First-principles data

At the r2SCAN meta-GGA level, VPt2Zn (P4/mmm) shows a ΔEf of -0.63 eV per atom.
At the r2SCAN+rVV10 level, Ca2SeS (R-3m) shows a ΔEf of -2.40 eV per atom.